First-principles data

alpha-aluminum oxide, As_Al defect, charge state +2, free-carrier scattering neglected, defect concentration 1 × 10²⁰ cm⁻³, directionally averaged / r2SCAN + T-matrix and Boltzmann transport (remark: this method missed its lab check on dopants that give free carriers; the defect's scattering is probably a little low) / lattice thermal conductivity at 200 K 56.8 W/(m K) / lattice thermal conductivity at 400 K 23.6 W/(m K) / lattice thermal conductivity at 600 K 15.7 W/(m K)
4H-silicon carbide (P63mc), Ni_Si defect, 4H, Si(h) site, charge state -1, 3 unpaired electrons, free-carrier scattering neglected, defect concentration 1×10²⁰ cm⁻³, directionally averaged / HSE06 (partly with r2SCAN force constants) + T-matrix and Boltzmann transport (remark: the same calculation in r2SCAN missed its lab check on dopants that give free carriers; the defect's scattering is probably a little low; leaves out scattering by the defect's spin or reorientation; from a small supercell, whose images affect the defect strongly) / lattice thermal conductivity at 200 K 419 W/(m K) / lattice thermal conductivity at 400 K 167 W/(m K) / lattice thermal conductivity at 600 K 111 W/(m K)
indium(III) phosphide, F_i defect, charge -1, defect conc. 1E20 cm-3, w/o free-carrier scattering / HSE06 (partly with r2SCAN force constants) + T-matrix and Boltzmann transport (remark: the same calculation in r2SCAN missed its lab check on dopants that give free carriers; the defect's scattering is probably a little low) / lattice thermal conductivity at 200 K 55.0 W/(m K) / lattice thermal conductivity at 400 K 30.2 W/(m K) / lattice thermal conductivity at 600 K 20.3 W/(m K)
C (Fd-3m), Sc on C's site, charge +1, no free-carrier scattering, 1e20 defects/cm³ / PBEsol (partly with r2SCAN force constants) + T-matrix and Boltzmann transport (remark: the same calculation in r2SCAN missed its lab check on dopants that give free carriers; rough, as its electronic state depends on the k-points; rough, as it relaxed to another structure than r2SCAN's; that move may be an artifact of one k-point; rough, as its distortion may be an artifact of one k-point) / lattice thermal conductivity at 200 K 818 W/(m K) / lattice thermal conductivity at 400 K 387 W/(m K) / lattice thermal conductivity at 600 K 337 W/(m K)
gallium(III) nitride, H_i defect, charge state +1, free-carrier scattering neglected, defect concentration 1 × 10²⁰ cm⁻³, directionally averaged / HSE06 (partly with r2SCAN force constants) + T-matrix and Boltzmann transport (remark: the same calculation in r2SCAN missed its lab check on dopants that give free carriers; the defect's scattering is probably a little low; rough, as an atom is too loosely held to be harmonic) / lattice thermal conductivity at 200 K 143 W/(m K) / lattice thermal conductivity at 400 K 79.6 W/(m K) / lattice thermal conductivity at 600 K 58.1 W/(m K)
diamond cubic Si (Fd-3m), interstitial C, neutral, 1e20 defects/cm³ / HSE06 (partly with r2SCAN force constants) + T-matrix and Boltzmann transport (remark: the same calculation in r2SCAN missed its lab check; rough, as its electronic state depends on the k-points; rough, as an atom is too loosely held to be harmonic) / lattice thermal conductivity at 200 K 94.8 W/(m K) / lattice thermal conductivity at 400 K 55.4 W/(m K) / lattice thermal conductivity at 600 K 40.3 W/(m K)
zinc-blende BP (F-43m), F on P's site, charge +1, 1 unpaired electron, F relaxed off the site, no free-carrier scattering, 1e20 defects/cm³ / r2SCAN + T-matrix and Boltzmann transport (remark: this method missed its lab check on dopants that give free carriers; leaves out scattering by the defect's spin or reorientation) / lattice thermal conductivity at 200 K 203 W/(m K) / lattice thermal conductivity at 400 K 103 W/(m K) / lattice thermal conductivity at 600 K 76.4 W/(m K)
gallium(III) phosphide, W_Ga defect, charge -1, defect conc. 1E20 cm-3, w/o free-carrier scattering / PBEsol (partly with r2SCAN force constants) + T-matrix and Boltzmann transport (remark: the same calculation in r2SCAN missed its lab check on dopants that give free carriers; the defect's scattering is probably a little low; from a small supercell, whose images affect the defect strongly) / lattice thermal conductivity at 200 K 51.5 W/(m K) / lattice thermal conductivity at 400 K 29.0 W/(m K) / lattice thermal conductivity at 600 K 20.6 W/(m K)
β-silicon nitride, Sn_Si defect, neutral defects, 1 × 10²⁰ cm⁻³, directionally averaged / r2SCAN + T-matrix and Boltzmann transport (remark: this method missed its lab check; may not be converged in the phonon mesh; this method makes the pure crystal's conductivity far too high) / lattice thermal conductivity at 200 K 91.8 W/(m K) / lattice thermal conductivity at 400 K 56.1 W/(m K) / lattice thermal conductivity at 600 K 41.6 W/(m K)
zinc blende aluminium phosphide, Cu_Al defect, charge -2, defect conc. 1E20 cm-3, w/o free-carrier scattering / r2SCAN + T-matrix and Boltzmann transport (remark: this method missed its lab check on dopants that give free carriers; the defect's scattering is probably a little low) / lattice thermal conductivity at 200 K 72.8 W/(m K) / lattice thermal conductivity at 400 K 39.9 W/(m K) / lattice thermal conductivity at 600 K 28.3 W/(m K)
zinc blende boron nitride, F_N defect, charge +2, defect conc. 1E20 cm-3, w/o free-carrier scattering / r2SCAN + T-matrix and Boltzmann transport (remark: this method missed its lab check on dopants that give free carriers; the defect's scattering is probably a little low) / lattice thermal conductivity at 200 K 694 W/(m K) / lattice thermal conductivity at 400 K 351 W/(m K) / lattice thermal conductivity at 600 K 280 W/(m K)